| Formula | Space group | System | Functional | Remark | Result |
|---|---|---|---|---|---|
| ZrB₂ (zirconium boride) | P6/mmm, no. 191 | shear displacement of 1/3[11-2-3] across the (01-11) slip plane, interlayer distance across the slip plane: 1.45 Å | RPBE on r²SCAN geometries | not checked against measurements | unstable stacking-fault energy, relaxed only along the normal 4107 mJ/m² |
| Si(110), with one H on each top Si atom | - | etch step (*Si)(*SiH)2SiH + HF(g) + H2O(g) → (*Si)(*SiH)SiHF + *SiH2 + H2O(g) (HF breaking the Si-Si chain bond, with H2O as the proton's relay), 1.25 nm² cell | r²SCAN+rVV10 | not checked against measurements | E(slab with both reactants co-adsorbed) − E(slab) − ΣE(isolated molecules) -0.71 eV; ΔE_rxn with reactants and products at infinite separation -0.22 eV; reaction energy from separated reactants to adsorbed products -0.41 eV; energy required to desorb the volatile reaction product 0.19 eV |
| In on Sn's site beside a vacancy of S in free-standing monolayer 1T-SnS2 | - | - | HSE06 | such values missed their lab check | (+/0) level relative to the valence band maximum 1.83 eV; (+/0) level's depth below the conduction band minimum 0.69 eV; vacuum-referenced (+1/0) charge transition level -5.61 eV; (0/−) level relative to the valence band maximum 2.12 eV; (0/−) level's depth below the conduction band minimum 0.41 eV; vacuum-referenced (0/-1) charge transition level -5.33 eV |
| organosilicate glass (SiCOH) with one methyl group to each Si (modelled as Si22C22O33H66) | - | one CO2 molecule, at one cell's bottleneck, centred 1.25 Å from the nearest atom of the undisturbed glass, closest contact O to H 2.51 Å | PBE0-D3(BJ) on r²SCAN+rVV10 geometries | not checked against measurements; the glass is a bond-switching model; the gas only turns or shifts at the saddle; one of the path's saddles is unconfirmed, so the barrier may be too low | gas permeation barrier, taken as the maximum insertion energy along the easiest path through the glass with respect to the free gas 0.10 eV; migration energy Em (deepest site to the peak of the lowest-barrier path across the glass) 0.44 eV |
| isolated system of one neutral cadmium atom and one neutral lutetium atom | - | collision: head-on, energy: CM frame, electronic state: lowest found | scalar-relativistic PBE0 | not checked against measurements | r_min at 1 eV 2.398 Å; r_min at 3 eV 2.154 Å; r_min at 10 eV 1.814 Å; r_min at 30 eV 1.511 Å; r_min at 100 eV 1.207 Å; r_min at 300 eV 0.958 Å |
| LaF₃(0001) | - | reaction La(OiPr)* + 2 F* → La vacancy + LaF2(OiPr)(g) at a top La atom (originally bonded to 9 F), surface area of 1.33 nm² per cell | ωB97M-V//r²SCAN+rVV10 | not checked against measurements | E_des(etch product) 6.85 eV |
| Si solute atom at a CSL interface of Cu(111) and Ru(0001) | - | one solute per 0.72 nm² of interface, lattice-matched at 13:12 surface cells with a 16.1° twist, mismatch strain of -2.7% and -2.7% taken up by Ru | RPBE | the same calculation in r2SCAN missed its lab check; an idealized interface, with no sites tried inside the Ru; the conductor would break within itself first | ΔW_sep per solute atom (Rice-Wang), solute on the Cu fracture surface, negative for embrittlement 0.21 eV |
| the asymmetric 61° grain boundary (-5 5 -2)/(-1 1 1) in θ-CuAl2 | - | - | r²SCAN + Landauer transport | this method missed its lab check on pure metals' clean boundaries | specific resistance 0.491 fΩ m²; ⟨R⟩ for electrons impinging from the (-5 5 -2) grain 30.8 %; ⟨R⟩ for electrons impinging from the (-1 1 1) grain 32.9 %; Landauer conductance per unit area 0.6479 ×10¹⁵ S/m² |
| one Li atom on suspended single-layer 1H-WS₂ with one O substituting for S on the upper side | - | landing site when arriving from above, periodic 81-atom sheet | r²SCAN+rVV10 | the spin state depends on the k-mesh | ε_HOMO relative to E_vac on the atom's side -3.72 eV; lowest unoccupied level relative to vacuum on the atom side -3.64 eV |
| amorphous InGaZnO4 | - | In atom (bonded to 5 O and 1 H; to 6 O without the defect; 2.19 Å from the defect) at interstitial H (charge -1; as H on metal; nearest metals In at 1.9 Å, In at 2.2 Å, Ga at 2.6 Å, Ga at 2.6 Å and Zn at 2.8 Å) | HSE06 on r²SCAN geometries | such values missed their lab check, which had only other elements; a learned potential made the glass; usually not the lowest form at this charge | ¹¹⁵In NMR quadrupolar coupling parameter C_Q -166 MHz |
| ferroelectric orthorhombic phase of HfO₂ with 75% Zr on cation sites, the dopants filling neighbouring cation layers perpendicular to [010] one after another | - | σ = 0, Zr₂₄Hf₈O₆₄ simulation cell, monodomain, direction 1 = longest axis, direction 3 = +P defined from the fluorite structure | r²SCAN | not checked against measurements | C11 365 GPa; C22 396 GPa; C33 388 GPa; C23 128 GPa; C13 106 GPa; C12 140 GPa |
| gas-phase dissociation MoMeCl⁺ → MoCl⁺ + CH3 | - | - | ωB97M-V//ωB97X-D3(BJ) | not checked against measurements | 0 K dissociation energy 2.34 eV |